Computed values

Hf2SiGeO8 (I-4m2) | r2SCAN+D3(BJ)-ATM | mixing enthalpy with respect to I41/amd HfSiO$_{4}$ and I41/amd HfGeO$_{4}$ 6.543 meV per atom